According to HSE, CaPbC₂O₆ in R3̄ has a calculated Eg of 5.7 eV.

At the r2SCAN+rVV10 level, ordered CaBr₀.₅Cl₁.₅ in Pn3̄m shows a volume per atom of 26 Å^3/atom.

At the r²SCAN level, barium manganese cobalt arsenide (Ba₂Mn₃CoAs₄) in C2/m shows a magnetic moment per atom of 0.0 μ_B/atom.

According to r2SCAN+D4, N₂H₂S₃Cl₄ in C2 has a theoretical density of 1.82 g cm⁻³ and an energy above the convex hull of competing phases of 326 meV/atom.

At the r2SCAN+U level, nickel iron titanium oxide (NiFe₄Ti₃O₁₂) in P1 shows a volume per atom of 10 Å^3/atom.

According to r²SCAN, barium calcium iron nitride (BaCaFeN₂) in C2/m has a magnetic moment per atom of 0.0 μ_B/atom.

At the HSE level, ordered Ba₀.₅Ca₀.₅NH in I4/mcm shows a calculated Eg of 3.0 eV.

According to r2SCAN+U, Co3Sb2O6 in P-1 (remark: the magnetic order is undecided) has a largest local moment of 2.60 Bohr magnetons, a magnetization of 0.19 T and a ferromagnetic stabilization energy relative to the lowest competing magnetic order of -2 meV per magnetic atom.